Simulation summary

When a C atom (in C2H6N; bonded to 3 H and N; one of 2 alike) of the adsorbed product of the step SiMe3(NMe2) → SiMe3* + NMe2* on bare α-quartz SiO2(0001), closed by siloxane bridges (coverage 0.70 per nm²) is calculated with HSE06 ΔSCF on r2SCAN+rVV10 geometries (remark: not checked against measurements; the product may have lower forms), the C 1s CLS (reference: C bonded to 3 H and 1 N in gaseous TMSDMA) is -0.07 eV.